When Sn3Ge6Si (space group R3m) (+1% (0001) biaxial strain) is calculated with TPSS, the density of states within about 0.2 eV of the Fermi level is 0.043 states/eV per atom.